Calculated properties

Calculations on F substituting for C in C (space group Fd-3m) (1 in 32) with GGA-PBEsol yield an energy of substitution of 6.86 eV.
With GGA-PBEsol, we obtain for Si_As in AsGa2InP2 (space group Imm2) (substitution level 1/5) an energy of substitution of 1.36 eV.
Calculations on P_As in AsGaInSb (space group R3m) (biaxially strained by +1.5% in the ordered crystal's own (0001) plane, 1 out of 7) with GGA-PBEsol (remark: doubtful: it includes the strain energy of another functional's geometry) yield an energy of substitution of 0.06 eV.
Calculations on Al substituting for Mg (site 2 of 2) in CdMg3O4 (space group P-4m2) (1 in 12) with DFT-LDA (remark: doubtful: it includes the strain energy of another functional's geometry) yield an energy of substitution of -1.13 eV.
With PET-OMat-S+D3(BJ) (machine-learned potential), we obtain for Bi_Se in S3SeSnW (space group P3m1) (-1% biaxial strain in the (0001) plane, 1/4 doping) an energy of substitution of 1.74 eV.
Calculations on Pb_Mg (10-fold site) in AlMg4Sb (space group R-3m) (substitution level 1/16) with GGA-PBEsol yield an energy of substitution of 0.34 eV.
With PW91, we obtain for Te_Sb in antiperovskite Ca3NSb (substitution level 1/7) (remark: doubtful: it includes the strain energy of another functional's geometry) an energy of substitution of -0.01 eV.
Calculations on Pb substituting for Tl in TlPF6 (space group R-3m) (1 in 4) with PET-OMat-S (machine-learned potential) yield an energy of substitution of 1.56 eV.